Relaxed structures from a DFT study of Cu on Ga's site in Ga7AlAs8 (F-43m)

They can include metastable forms and reference structures, such as a clean host or a free molecule. Learned potentials proposed many of the starting structures, and made any amorphous part.

A periodic cell (Al4As32CuGa27, charge -2), relaxed in r2SCAN:
64
Lattice="0 11.3396 0 -11.3396 0 0 0 0 11.3396" pbc="T T T"
Ga -2.818 2.811 0.04
Al -0.006 5.663 0.002
Ga -8.53 8.522 0.04
Al -5.677 11.333 0.002
Cu -0.013 11.328 0.009
As -7.099 1.413 1.415
As -1.359 1.38 1.352
As -9.926 4.24 1.415
As -4.257 4.261 1.416
As -7.079 7.083 1.416
As -1.41 7.108 1.407
As -4.232 9.93 1.407
As -9.96 9.982 1.352
Ga -2.796 0.059 2.792
Ga -5.674 2.831 2.827
Ga -0.046 2.81 2.81
Ga -8.508 5.665 2.827
Ga -2.827 5.685 2.823
Ga -11.28 8.543 2.791
Ga -5.655 8.514 2.823
Ga -8.529 11.293 2.81
As -9.932 1.407 4.244
As -1.41 9.929 4.226
As -4.255 1.415 4.251
As -7.091 4.249 4.253
As -1.419 4.261 4.253
As -9.925 7.085 4.251
As -4.258 7.082 4.254
As -7.079 9.921 4.253
Ga -2.826 8.514 5.65
Ga -5.672 0.006 5.669
Ga -8.515 2.825 5.666
Ga -2.83 2.831 5.67
Ga -11.334 5.668 5.669
Al -5.675 5.665 5.671
Ga -8.509 8.509 5.67
Al -0.006 11.334 5.67
As -7.095 1.407 7.092
As -1.419 1.412 7.095
As -9.932 4.245 7.092
As -4.257 4.249 7.086
As -7.09 7.083 7.087
As -1.421 7.083 7.075
As -9.928 9.92 7.095
As -4.257 9.919 7.075
Ga -8.548 0.042 8.54
Ga -11.297 2.792 8.541
Ga -5.669 2.825 8.51
Ga -8.514 5.671 8.511
Ga -2.831 5.665 8.505
Ga -5.674 8.508 8.506
Ga -0.047 8.525 8.525
Ga -2.815 11.293 8.525
As -4.25 1.406 9.928
As -7.094 4.245 9.928
As -1.419 4.239 9.922
As -9.934 7.09 9.927
As -4.254 7.085 9.922
As -7.101 9.921 9.922
As -9.999 1.341 9.996
As -1.358 9.982 9.957
Ga -8.545 2.794 11.292
Ga -5.672 5.668 11.33
Ga -2.796 8.544 11.279

A periodic cell (Al4As32CuGa27, atomic moments summing to 1.3 μB), relaxed in r2SCAN:
64
Lattice="0 11.3396 0 -11.3396 0 0 0 0 11.3396" pbc="T T T"
Cu -0.001 0 0
Al -0.012 5.663 0.004
Al -5.677 11.327 0.004
As -7.095 1.42 1.402
As -1.386 1.353 1.388
As -9.92 4.245 1.403
As -4.245 4.243 1.417
As -7.096 7.095 1.417
As -1.421 7.088 1.414
As -4.251 9.919 1.414
As -9.987 9.955 1.388
Ga -8.525 0.007 2.808
Ga -2.829 0.012 2.824
Ga -11.333 2.815 2.808
Ga -5.676 2.835 2.827
Ga -8.505 5.665 2.827
Ga -2.834 5.678 2.83
Ga -11.327 8.511 2.823
Ga -5.662 8.507 2.83
As -1.422 4.245 4.242
As -7.094 9.919 4.242
As -1.418 9.921 4.246
As -9.934 1.405 4.26
As -4.257 1.42 4.251
As -7.089 4.252 4.251
As -9.921 7.083 4.251
As -4.259 7.081 4.26
Ga -5.673 0.014 5.665
Ga -8.504 2.835 5.662
Ga -2.833 2.836 5.671
Ga -11.327 5.666 5.665
Al -5.673 5.667 5.671
Ga -8.504 8.507 5.67
Ga -2.83 8.509 5.66
Al -0.012 11.328 5.675
As -7.089 1.417 7.084
As -1.413 1.42 7.091
As -9.922 4.251 7.083
As -4.253 4.253 7.087
As -7.087 7.087 7.087
As -1.418 7.091 7.087
As -9.919 9.927 7.091
As -4.25 9.921 7.087
Ga -8.527 0.042 8.518
Ga -2.812 0.003 8.521
Ga -11.298 2.813 8.518
Ga -5.667 2.836 8.499
Ga -8.503 5.672 8.5
Ga -2.83 5.668 8.502
Ga -11.337 8.528 8.522
Ga -5.671 8.509 8.503
As -4.261 1.407 9.928
As -1.411 4.242 9.914
As -7.087 4.251 9.919
As -9.932 7.079 9.927
As -4.259 7.08 9.92
As -7.098 9.928 9.913
As -9.987 1.354 9.979
As -1.387 9.953 9.981
Ga -8.527 2.813 11.291
Ga -2.809 2.811 11.332
Ga -5.673 5.667 11.329
Ga -8.529 8.531 11.333
Ga -2.827 8.513 11.321

A periodic cell (Al4As32CuGa27, charge +2), relaxed in r2SCAN:
64
Lattice="0 11.3396 0 -11.3396 0 0 0 0 11.3396" pbc="T T T"
Al -0.013 5.667 0.008
Al -5.673 11.326 0.008
As -1.391 1.338 1.39
As -7.101 1.416 1.402
As -9.923 4.239 1.403
As -4.25 4.244 1.424
As -7.095 7.09 1.424
As -1.423 7.086 1.419
As -10.002 9.95 1.39
As -4.253 9.917 1.419
Ga -8.519 0.016 2.808
Ga -2.829 0 2.828
Ga -11.324 2.821 2.808
Ga -5.675 2.836 2.825
Ga -8.504 5.666 2.825
Ga -2.831 5.68 2.828
Ga -5.66 8.509 2.829
Ga 0 8.51 2.828
As -4.255 1.418 4.25
As -7.091 4.249 4.247
As -1.427 4.245 4.246
As -9.922 7.084 4.25
As -7.095 9.913 4.246
As -9.935 1.405 4.258
As -4.264 7.077 4.258
As -1.424 9.915 4.251
Ga -5.669 0.024 5.667
Ga -8.498 2.841 5.659
Ga -2.829 2.837 5.67
Ga -11.317 5.671 5.667
Al -5.672 5.668 5.668
Ga -8.503 8.51 5.67
Ga -2.832 8.507 5.656
Al -0.013 11.327 5.669
As -7.089 1.421 7.084
As -1.41 1.417 7.094
As -4.252 4.248 7.087
As -9.919 4.251 7.084
As -7.091 7.088 7.087
As -1.429 7.089 7.091
As -9.924 9.93 7.094
As -4.251 9.911 7.09
Ga -8.519 0.042 8.511
Ga -2.811 0.016 8.514
Ga -11.298 2.821 8.512
Ga -5.662 2.841 8.496
Ga -8.499 5.677 8.496
Ga -2.829 5.666 8.501
Ga -11.324 8.529 8.515
Ga -5.673 8.511 8.502
As -4.261 1.404 9.931
As -7.09 4.25 9.914
As -1.408 4.239 9.918
As -9.935 7.079 9.931
As -4.254 7.085 9.919
As -7.102 9.932 9.918
As -9.996 1.344 9.986
As -1.392 9.948 9.993
Cu -0.001 0 11.335
Ga -8.52 2.82 11.292
Ga -2.809 2.82 11.32
Ga -5.67 5.67 11.313
Ga -8.521 8.531 11.32
Ga -2.828 8.511 11.337

A periodic cell (Al4As32CuGa27, charge -1, atomic moments summing to 0.7 μB), relaxed in r2SCAN:
64
Lattice="0 11.3396 0 -11.3396 0 0 0 0 11.3396" pbc="T T T"
Cu -0.003 0.004 0.028
Ga -2.831 2.837 0.02
Ga -8.506 8.508 0.016
As -1.402 1.377 1.334
As -9.966 9.935 1.329
As -7.095 1.42 1.396
As -9.92 4.245 1.399
As -4.261 4.263 1.414
As -7.078 7.08 1.413
As -1.415 7.093 1.41
As -4.245 9.926 1.41
Ga -2.815 0.048 2.796
Ga -5.675 2.836 2.826
Ga -0.023 2.812 2.783
Ga -8.504 5.666 2.825
Ga -2.832 5.681 2.828
Ga -11.294 8.524 2.795
Ga -5.66 8.51 2.827
Ga -8.536 11.325 2.778
As -9.941 1.403 4.228
As -4.258 1.417 4.248
As -7.091 4.249 4.248
As -1.416 4.249 4.238
As -9.923 7.082 4.248
As -7.095 9.927 4.234
As -1.411 9.928 4.218
As -4.254 7.087 4.258
Ga -5.67 0.012 5.667
Ga -8.513 2.827 5.653
Ga -2.83 2.835 5.665
Ga -11.329 5.67 5.667
Al -5.672 5.668 5.667
Ga -8.504 8.51 5.664
Ga -2.82 8.521 5.653
Al -0.009 11.33 5.662
As -7.094 1.414 7.08
As -1.407 1.423 7.086
As -9.925 4.246 7.08
As -4.254 4.252 7.079
As -7.087 7.087 7.079
As -1.413 7.098 7.086
As -9.917 9.93 7.084
As -4.24 9.928 7.088
Ga -8.532 0.043 8.529
Ga -2.8 0.007 8.537
Ga -11.294 2.81 8.53
Ga -5.668 2.833 8.498
Ga -8.505 5.67 8.498
Ga -2.829 5.67 8.499
Ga -11.334 8.533 8.532
Ga -5.669 8.512 8.499
As -4.26 1.416 9.928
As -7.09 4.248 9.913
As -1.418 4.244 9.91
As -9.923 7.076 9.924
As -4.255 7.084 9.912
As -7.096 9.921 9.909
As -9.993 1.345 9.975
As -1.37 9.961 9.976
Ga -8.535 2.807 11.283
Ga -5.672 5.668 11.329
Al -0.011 5.662 11.335
Ga -2.818 8.521 11.31
Al -5.677 11.328 11.335

A periodic cell (Al4As32CuGa27, charge +1, atomic moments summing to 0.7 μB), relaxed in r2SCAN:
64
Lattice="0 11.3396 0 -11.3396 0 0 0 0 11.3396" pbc="T T T"
Cu 0.001 0.001 0.004
Al -0.013 5.666 0.004
Al -5.674 11.326 0.004
As -1.403 1.345 1.373
As -7.1 1.416 1.398
As -9.924 4.24 1.398
As -4.252 4.246 1.421
As -7.093 7.088 1.421
As -1.422 7.084 1.416
As -9.995 9.938 1.373
As -4.255 9.918 1.416
Ga -8.522 0.011 2.803
Ga -2.829 0.008 2.825
Ga -11.33 2.817 2.803
Ga -5.675 2.837 2.829
Ga -8.503 5.665 2.829
Ga -2.832 5.681 2.833
Ga -11.331 8.511 2.825
Ga -5.659 8.508 2.834
As -9.941 1.399 4.248
As -4.256 1.419 4.247
As -7.091 4.249 4.25
As -1.426 4.24 4.24
As -9.922 7.083 4.248
As -7.099 9.915 4.24
As -1.418 9.921 4.245
As -4.261 7.079 4.26
Ga -5.668 0.022 5.667
Ga -8.503 2.837 5.659
Ga -2.83 2.836 5.674
Ga -11.319 5.671 5.667
Al -5.671 5.67 5.674
Ga -8.503 8.51 5.673
Ga -2.827 8.514 5.66
Al -0.011 11.328 5.677
As -7.091 1.416 7.079
As -1.409 1.42 7.094
As -9.923 4.249 7.079
As -4.253 4.251 7.086
As -7.09 7.087 7.087
As -1.424 7.091 7.088
As -9.919 9.929 7.095
As -4.249 9.917 7.088
Ga -8.518 0.044 8.523
Ga -2.807 0.017 8.526
Ga -11.296 2.823 8.523
Ga -5.665 2.839 8.497
Ga -8.5 5.673 8.498
Ga -2.827 5.67 8.504
Ga -11.324 8.533 8.527
Ga -5.67 8.512 8.505
As -4.264 1.408 9.926
As -1.414 4.241 9.915
As -7.086 4.252 9.913
As -9.931 7.076 9.925
As -4.258 7.082 9.917
As -7.1 9.925 9.914
As -9.994 1.346 9.979
As -1.393 9.947 9.989
Ga -8.52 2.82 11.291
Ga -2.816 2.823 11.335
Ga -5.67 5.669 11.329
Ga -8.517 8.523 11.335
Ga -2.83 8.51 11.337

A periodic cell (Al4As32CuGa27, charge -2), relaxed in r2SCAN:
64
Lattice="0 11.3396 0 -11.3396 0 0 0 0 11.3396" pbc="T T T"
Al -5.677 -0.001 0.007
Ga -0.046 0.024 0.018
Ga -2.808 2.782 0.015
Ga -8.541 2.887 0.037
Al -11.309 5.633 0.035
Ga -5.668 5.662 0.006
Ga -8.511 8.504 0.002
Ga -2.827 8.503 0
As -7.096 1.419 1.415
As -4.231 4.252 1.416
As -7.088 7.085 1.422
As -1.416 7.079 1.419
As -9.918 9.941 1.417
As -4.249 9.923 1.414
As -1.349 1.481 1.455
As -9.99 4.194 1.475
Ga -2.791 0.04 2.771
Cu -11.334 2.83 2.838
Ga -5.666 2.837 2.83
Ga -8.539 5.631 2.781
Ga -11.333 8.508 2.831
Ga -5.662 8.505 2.826
Ga -8.525 0.033 2.885
Ga -2.808 5.653 2.885
As -4.226 1.425 4.243
As -9.969 1.461 4.205
As -1.349 4.213 4.185
As -7.096 4.252 4.248
As -9.921 7.074 4.249
As -7.074 9.92 4.249
As -1.408 9.944 4.242
As -4.262 7.09 4.26
Al -11.291 0.028 5.64
Ga -8.525 2.782 5.633
Ga -2.791 2.899 5.627
Ga -0.046 5.649 5.643
Ga -5.655 0.012 5.656
Al -5.678 5.661 5.668
Ga -8.504 8.503 5.661
Ga -2.823 8.515 5.652
As -7.075 1.42 7.088
As -1.408 1.427 7.063
As -9.918 4.251 7.066
As -4.25 4.255 7.085
As -7.087 7.086 7.088
As -1.415 7.098 7.088
As -9.92 9.922 7.085
As -4.245 9.928 7.08
Ga -8.505 0.008 8.504
Ga -2.823 0.015 8.491
Ga -11.333 2.838 8.499
Ga -5.661 2.842 8.503
Ga -8.511 5.665 8.504
Ga -2.826 5.668 8.504
Ga -11.326 8.504 8.505
Ga -5.664 8.508 8.5
As -9.921 1.419 9.934
As -4.262 1.408 9.918
As -7.088 4.245 9.923
As -1.416 4.249 9.929
As -9.934 7.075 9.933
As -4.253 7.084 9.923
As -7.088 9.921 9.921
As -1.416 9.92 9.91

A periodic cell (Al4As32CuGa27, atomic moments summing to 1.3 μB), relaxed in r2SCAN:
64
Lattice="0 11.3396 0 -11.3396 0 0 0 0 11.3396" pbc="T T T"
Ga -11.336 0.027 0.015
Al -5.675 0.001 0.005
Ga -2.806 2.833 0.01
Ga -8.521 2.883 0.014
Al -11.305 5.645 0.022
Ga -2.827 8.507 0
As -7.092 1.431 1.409
As -4.246 4.252 1.415
As -7.083 7.091 1.413
As -1.407 7.081 1.411
As -9.919 9.924 1.417
As -4.255 9.919 1.413
As -1.38 1.453 1.478
As -9.974 4.199 1.467
Ga -8.523 0.038 2.832
Ga -2.823 0.008 2.812
Cu -11.323 2.838 2.831
Ga -5.665 2.833 2.834
Ga -8.522 5.652 2.784
Ga -2.804 5.654 2.835
Ga -5.665 8.503 2.824
Ga -0.002 8.509 2.834
As -9.983 1.443 4.231
As -4.245 1.416 4.25
As -1.378 4.187 4.218
As -7.09 4.258 4.236
As -9.916 7.082 4.238
As -7.091 9.931 4.25
As -1.418 9.926 4.249
As -4.25 7.075 4.258
Ga -8.519 2.838 5.633
Ga -11.333 5.653 5.641
Al -11.33 0.004 5.663
Ga -5.662 0.005 5.663
Ga -2.824 2.855 5.66
Al -5.676 5.664 5.667
Ga -8.501 8.505 5.664
Ga -2.83 8.507 5.658
As -7.09 1.417 7.078
As -1.415 1.419 7.08
As -9.922 4.249 7.085
As -4.253 4.257 7.087
As -7.084 7.088 7.085
As -1.416 7.084 7.079
As -9.917 9.922 7.085
As -4.247 9.923 7.087
Ga -8.5 0.003 8.503
Ga -2.827 0.012 8.501
Ga -5.664 2.847 8.502
Ga -0.002 2.832 8.503
Ga -8.501 5.678 8.502
Ga -2.829 5.671 8.502
Ga -11.317 8.503 8.503
Ga -5.664 8.509 8.499
As -9.915 1.425 9.926
As -4.253 1.411 9.93
As -7.083 4.255 9.916
As -1.408 4.258 9.925
As -9.927 7.079 9.928
As -4.249 7.089 9.922
As -7.083 9.923 9.919
As -1.415 9.927 9.922
Ga -5.666 5.675 11.333
Ga -8.5 8.505 11.328

A periodic cell (Al4As32CuGa27, charge +2), relaxed in r2SCAN:
64
Lattice="0 11.3396 0 -11.3396 0 0 0 0 11.3396" pbc="T T T"
Ga -11.324 0.032 0.01
Al -5.672 0.004 0.004
Ga -2.805 2.846 0.004
Ga -8.515 2.885 0.009
Al -11.301 5.648 0.018
Ga -2.823 8.507 -0.001
As -7.095 1.435 1.412
As -4.248 4.248 1.421
As -7.085 7.089 1.41
As -1.402 7.079 1.415
As -9.923 9.925 1.423
As -4.249 9.921 1.413
As -1.388 1.449 1.494
As -9.984 4.184 1.48
Ga -8.516 0.044 2.821
Ga -2.826 0.004 2.828
Cu -11.329 2.837 2.829
Ga -5.664 2.833 2.836
Ga -8.516 5.656 2.783
Ga -2.801 5.662 2.823
Ga -5.662 8.505 2.81
Ga -0.003 8.512 2.836
As -9.998 1.441 4.231
As -1.385 4.169 4.221
As -7.095 4.255 4.234
As -9.92 7.077 4.236
As -4.25 1.416 4.252
As -4.25 7.077 4.26
As -7.093 9.927 4.254
As -1.419 9.921 4.251
Ga -8.514 2.847 5.628
Ga -11.324 5.658 5.638
Ga -5.663 0.009 5.66
Al -0.004 0.001 5.669
Ga -2.827 2.841 5.666
Al -5.672 5.664 5.663
Ga -8.5 8.507 5.663
Ga -2.827 8.51 5.655
As -7.092 1.413 7.081
As -1.42 1.417 7.087
As -9.922 4.246 7.084
As -4.25 4.255 7.087
As -7.086 7.087 7.082
As -1.421 7.084 7.081
As -9.918 9.921 7.085
As -4.255 9.918 7.088
Ga -8.499 0.005 8.501
Ga -2.829 0.012 8.498
Ga -0.003 2.833 8.497
Ga -5.661 2.858 8.503
Ga -8.495 5.684 8.499
Ga -2.823 5.67 8.501
Ga -11.303 8.504 8.505
Ga -5.665 8.511 8.497
As -9.919 1.43 9.928
As -4.251 1.406 9.93
As -7.084 4.257 9.917
As -1.404 4.252 9.927
As -9.922 7.078 9.929
As -4.248 7.086 9.92
As -7.086 9.924 9.92
As -1.422 9.926 9.924
Ga -5.662 5.68 11.329
Ga -8.495 8.51 11.324

A periodic cell (Al4As32CuGa27, charge -1, atomic moments summing to 0.7 μB), relaxed in r2SCAN:
64
Lattice="0 11.3396 0 -11.3396 0 0 0 0 11.3396" pbc="T T T"
Ga -11.327 0.044 0.032
Al -5.665 0.009 0
Ga -2.799 2.841 0.018
Ga -8.516 2.889 0.028
Al -11.304 5.646 0.027
As -7.088 1.42 1.408
As -4.251 4.265 1.408
As -7.08 7.095 1.409
As -1.412 7.086 1.408
As -9.905 9.928 1.413
As -4.245 9.928 1.406
As -1.37 1.48 1.47
As -9.979 4.2 1.458
Ga -2.808 0.026 2.799
Ga -5.664 2.836 2.824
Ga -8.521 5.646 2.775
Ga -11.336 8.512 2.824
Ga -5.655 8.508 2.825
Ga -8.499 0.017 2.866
Cu -11.31 2.84 2.852
Ga -2.824 5.674 2.854
As -9.963 1.427 4.186
As -4.238 1.425 4.245
As -1.39 4.211 4.158
As -7.088 4.259 4.234
As -9.91 7.084 4.229
As -7.067 9.918 4.247
As -1.408 9.936 4.243
As -4.257 7.093 4.254
Al -11.298 0.019 5.641
Ga -8.517 2.805 5.612
Ga -2.804 2.888 5.628
Ga -0.005 5.644 5.611
Ga -5.652 0.006 5.662
Al -5.67 5.667 5.662
Ga -8.496 8.508 5.659
Ga -2.822 8.514 5.656
As -7.08 1.422 7.073
As -1.404 1.432 7.055
As -9.915 4.247 7.054
As -4.248 4.257 7.079
As -7.082 7.089 7.079
As -1.403 7.084 7.067
As -9.916 9.925 7.08
As -4.235 9.932 7.088
Ga -8.498 0.01 8.498
Ga -2.808 0.028 8.496
Ga -11.332 2.839 8.49
Ga -5.656 2.847 8.5
Ga -8.503 5.673 8.493
Ga -2.822 5.673 8.494
Ga -11.313 8.507 8.501
Ga -5.661 8.512 8.496
As -9.907 1.435 9.923
As -4.24 1.421 9.926
As -7.083 4.253 9.91
As -1.401 4.263 9.915
As -9.928 7.077 9.922
As -4.243 7.092 9.913
As -7.079 9.93 9.914
As -1.402 9.939 9.923
Ga -5.668 5.678 11.328
Ga -8.497 8.506 11.325
Ga -2.82 8.512 11.335

A periodic cell (Al4As32CuGa27, charge +1, atomic moments summing to 0.7 μB), relaxed in r2SCAN:
64
Lattice="0 11.3396 0 -11.3396 0 0 0 0 11.3396" pbc="T T T"
Ga -11.325 0.035 0.022
Al -5.671 0.006 0.008
Ga -2.801 2.845 0.011
Ga -8.514 2.884 0.02
Al -11.301 5.649 0.026
Ga -2.823 8.51 0.004
As -7.094 1.427 1.412
As -4.249 4.251 1.411
As -7.083 7.093 1.406
As -1.411 7.078 1.412
As -9.922 9.919 1.414
As -4.254 9.919 1.412
As -1.39 1.449 1.488
As -9.981 4.189 1.471
Ga -8.512 0.03 2.834
Ga -2.827 0.004 2.829
Cu -11.324 2.838 2.836
Ga -5.662 2.834 2.833
Ga -8.514 5.658 2.783
Ga -2.811 5.665 2.837
Ga -5.662 8.505 2.825
Ga -0.005 8.511 2.834
As -9.989 1.429 4.214
As -1.396 4.177 4.203
As -7.094 4.255 4.23
As -9.92 7.078 4.231
As -4.252 1.415 4.251
As -4.254 7.079 4.26
As -7.089 9.926 4.253
As -1.419 9.921 4.252
Ga -8.517 2.843 5.627
Ga -11.329 5.656 5.635
Al -11.331 0.003 5.664
Ga -5.66 0.006 5.668
Ga -2.826 2.85 5.662
Al -5.674 5.666 5.668
Ga -8.499 8.506 5.665
Ga -2.828 8.51 5.663
As -7.096 1.413 7.075
As -1.415 1.419 7.078
As -9.929 4.242 7.076
As -4.253 4.255 7.085
As -7.089 7.086 7.083
As -1.419 7.08 7.078
As -9.916 9.923 7.084
As -4.248 9.923 7.09
Ga -8.498 0.006 8.507
Ga -2.821 0.019 8.502
Ga -0.004 2.833 8.503
Ga -5.662 2.855 8.503
Ga -8.499 5.679 8.5
Ga -2.825 5.671 8.505
Ga -11.304 8.506 8.504
Ga -5.661 8.511 8.5
As -9.918 1.429 9.927
As -4.252 1.409 9.927
As -7.087 4.253 9.914
As -1.405 4.258 9.925
As -9.927 7.076 9.925
As -4.248 7.088 9.92
As -7.082 9.923 9.918
As -1.418 9.926 9.922
Ga -5.665 5.679 11.331
Ga -8.496 8.508 11.325

A periodic cell (Al4As32CuGa27, charge +1, atomic moments summing to 1.9 μB), relaxed in r2SCAN:
64
Lattice="0 11.3396 0 -11.3396 0 0 0 0 11.3396" pbc="T T T"
Ga -11.33 0.026 0.02
Al -5.67 0.005 0.002
Ga -2.806 2.838 0.014
Ga -8.507 2.887 0.017
Al -11.302 5.656 0.023
Ga -2.821 8.51 -0.001
As -7.089 1.423 1.41
As -4.249 4.249 1.418
As -7.087 7.089 1.407
As -1.413 7.083 1.412
As -9.922 9.919 1.421
As -4.253 9.919 1.415
As -1.382 1.45 1.49
As -9.97 4.201 1.46
Ga -8.519 0.032 2.827
Ga -2.819 0.01 2.829
Cu -11.313 2.848 2.829
Ga -5.668 2.84 2.834
Ga -8.513 5.66 2.785
Ga -2.81 5.66 2.83
Ga -11.337 8.506 2.836
Ga -5.654 8.511 2.825
As -9.985 1.427 4.221
As -1.39 4.189 4.209
As -7.093 4.257 4.233
As -9.916 7.081 4.235
As -7.099 9.925 4.247
As -4.254 1.413 4.254
As -4.255 7.068 4.255
As -1.423 9.915 4.253
Ga -8.525 2.833 5.62
Ga -11.336 5.65 5.631
Al -11.324 0.001 5.667
Ga -5.664 0.005 5.664
Ga -2.824 2.871 5.665
Al -5.683 5.665 5.667
Ga -8.501 8.5 5.665
Ga -2.829 8.505 5.662
As -7.096 1.419 7.076
As -1.426 1.411 7.077
As -9.925 4.245 7.079
As -4.261 4.258 7.091
As -7.084 7.09 7.085
As -1.413 7.078 7.08
As -9.917 9.917 7.088
As -4.251 9.92 7.082
Ga -8.492 0 8.503
Ga -2.83 0.008 8.504
Ga -11.334 2.844 8.505
Ga -5.662 2.84 8.503
Ga -8.499 5.682 8.499
Ga -2.832 5.677 8.502
Ga -11.321 8.505 8.502
Ga -5.664 8.508 8.497
As -9.915 1.42 9.925
As -4.246 1.414 9.933
As -7.088 4.254 9.915
As -1.414 4.26 9.924
As -9.928 7.076 9.926
As -4.252 7.092 9.925
As -7.078 9.918 9.922
As -1.411 9.932 9.927
Ga -5.656 5.675 11.335
Ga -8.502 8.515 11.327

A periodic cell (Al8As64CuGa55, atomic moments summing to 1.3 μB), relaxed in r2SCAN:
128
Lattice="-11.3396 0 11.3396 0 11.3396 11.3396 -11.3396 11.3396 0" pbc="T T T"
Ga -8.527 8.544 0.03
As -1.382 1.365 1.37
As -4.247 4.248 1.409
As -7.091 7.097 1.418
As -9.952 10.005 1.389
Ga -5.67 2.84 2.831
Ga -8.5 5.67 2.832
Ga -11.307 8.54 2.814
Ga -14.157 11.336 2.821
Ga -8.504 11.301 2.833
Ga -11.344 14.136 2.809
As -4.247 1.426 4.248
As -1.411 4.246 4.244
As -9.914 7.096 4.244
As -4.242 7.086 4.243
As -9.912 12.752 4.246
As -7.082 4.257 4.256
As -12.746 9.93 4.253
As -7.074 9.918 4.259
Ga -2.832 2.84 5.671
Ga -11.338 5.677 5.66
Al -5.665 5.679 5.663
Ga -14.166 8.504 5.662
Ga -8.499 8.504 5.669
Ga -5.669 11.334 5.664
Al -11.337 11.351 5.667
Ga -8.505 14.172 5.666
As -7.083 1.42 7.082
As -9.927 4.254 7.081
As -4.257 4.26 7.082
As -12.757 7.085 7.087
As -7.088 7.079 7.089
As -1.415 7.099 7.091
As -15.591 9.918 7.086
As -9.922 9.927 7.077
As -4.261 9.921 7.072
As -12.757 12.762 7.087
As -7.084 12.757 7.082
As -9.921 15.598 7.088
Ga -8.507 5.663 8.504
Ga -2.831 5.67 8.501
Ga -17.014 8.504 8.51
Ga -11.334 8.507 8.497
Ga -5.669 8.506 8.498
Ga -0.015 8.544 8.528
Ga -14.172 11.341 8.501
Ga -8.501 11.335 8.498
Ga -2.836 11.313 8.498
Ga -17.004 14.175 8.503
Ga -11.34 14.179 8.504
Ga -8.512 17.024 8.513
As -9.967 1.368 9.947
As -12.751 4.242 9.922
As -7.086 4.249 9.924
As -15.589 7.085 9.921
As -9.92 7.089 9.918
As -4.241 7.1 9.915
As -18.426 9.929 9.929
As -12.755 9.923 9.919
As -7.08 9.926 9.921
As -1.391 10.014 9.94
As -15.584 12.761 9.917
As -9.918 12.759 9.917
As -4.249 12.757 9.91
As -12.751 15.6 9.923
As -7.088 15.6 9.921
As -9.926 18.455 9.931
Ga -17.011 5.674 11.34
Al -11.339 5.666 11.332
Ga -14.175 8.507 11.34
Ga -8.5 8.506 11.333
Ga -2.806 8.544 11.324
Ga -11.337 11.342 11.335
Al -17.011 11.352 11.335
Al -5.667 11.352 11.333
Ga -19.864 14.136 11.331
Ga -2.812 14.141 11.345
Ga -14.17 14.179 11.335
Ga -8.505 14.18 11.339
Ga -17.002 17.015 11.343
Al -11.338 17.025 11.336
Cu -11.328 22.665 11.337
As -9.928 4.243 12.745
As -15.597 9.93 12.747
As -4.256 9.933 12.748
As -9.924 15.602 12.75
As -12.744 18.452 12.749
As -12.753 7.086 12.751
As -7.089 7.085 12.757
As -9.921 9.923 12.754
As -18.429 12.75 12.763
As -12.756 12.757 12.755
As -7.087 12.762 12.755
As -15.586 15.597 12.756
Ga -14.168 5.663 14.166
Ga -17.004 8.507 14.171
Ga -11.342 8.506 14.173
Ga -14.175 11.335 14.172
Ga -8.501 11.342 14.171
Ga -17.011 14.172 14.171
Ga -11.335 14.18 14.169
Ga -19.847 16.993 14.17
Ga -14.164 17.026 14.165
Ga -17 19.842 14.169
As -9.921 7.085 15.585
As -12.75 9.929 15.594
As -7.086 9.918 15.588
As -15.592 12.757 15.589
As -9.919 12.761 15.584
As -18.422 15.593 15.594
As -12.756 15.599 15.585
As -15.59 18.428 15.591
Ga -11.337 5.672 17.009
Ga -14.172 8.507 17.004
Ga -8.508 8.502 17.012
Al -11.34 11.353 17.009
Ga -14.173 14.175 17.006
Ga -8.505 14.176 17.005
Al -17.01 17.013 17.009
Ga -17.004 22.667 17.004
As -9.927 9.93 18.419
As -12.766 12.757 18.423
As -15.596 15.594 18.42
As -18.427 18.429 18.427
Ga -17.008 14.174 19.843
Ga -14.17 16.997 19.845
Ga -8.515 11.337 19.854
Ga -11.327 14.145 19.854
